2H-AlN, B-B pair (B(Al)–B(Al)), charge +1, spin 1/2, about C1 symmetry, nucleus: N with 1 B at 1.66 Å and 3 Al at 1.93 to 1.95 Å, 2.49 Å from the atom with the most spin by PBEsol on HSE06 geometries → isotropic ¹⁴N hfcc 13.4 MHz, dipolar hyperfine coupling T of ¹⁴N (A∥ = A_iso + 2T) 5.61 MHz, quadrupolar coupling constant CQ for nitrogen-14 1.55 MHz, integrated spin magnetization in the atom's Voronoi volume 0.107 electrons
c-BN, substitutional Mn on the B site, charge +2, spin 1, about Td symmetry, nucleus: N with 3 B at 1.58 Å and 1 Mn at 1.73 Å, 1.73 Å from the atom with the most spin, mean of 4 alike by r2SCAN on HSE06 geometries (remark: in a test radical the isotropic part was over 25% off the all-electron value) → isotropic ¹⁴N hfcc -2.58 MHz, dipolar hyperfine coupling T of ¹⁴N (A∥ = A_iso + 2T) -1.67 MHz